Formula, Space group, Method, Formation enthalpy [eV per atom]
As₂SeS₂, "Cmc2₁, No. 36", vdW-DF3-opt2, -0.1
Cd₂Ba₅Sb₄O₂, "C2/m, No. 12", r²SCAN, -1.5
ZnLaNS, "Cmc2₁, No. 36", r2SCAN+rVV10, -1.4
Cr₃NaO₈, "C2/m, No. 12", r2SCAN+U, -1.9
Tc₆Li₈O₂₅, "P1, No. 1", r²SCAN, -1.8
LaPd2Pt3, P6/mmm, r²SCAN, -0.8
Rb3Co2O5, Cm, r2SCAN+U, -1.4
KLa4BiSe8, I-4, r²SCAN, -1.9
Th₇B₂C₃, "Pm, No. 6", GGA-PBE, -0.3
BaPbSiO3(SeO3), P1, r²SCAN, -2.2
BaAg2O4, Fmmm, r²SCAN, -1.0
Al₄NiSr, "Cmcm, No. 63", r²SCAN, -0.4
β-KSiH₃, -, GGA-PBE, -0.1
NpLiF₆, "Fm3̄m, No. 225", r²SCAN, -3.5
FeAuC₂O₆, "P1̄, No. 2", r2SCANh, -1.2
MnTiKH₇, "C2/m, No. 12", GGA-PBE, -0.2